{"compound": "ZrIn3", "space_group": "#139", "system": "(1 0 0) face, 4.2 Å film", "method": "CHGNet 0.3.0 (machine-learned potential)", "surface energy [J/m2]": 0.5}
{"compound": "HfNiAuAl", "space_group": "#164", "system": "(10-10) face, 11.0 Å film", "method": "DFT-r2SCAN", "surface energy [J/m2]": 2.3}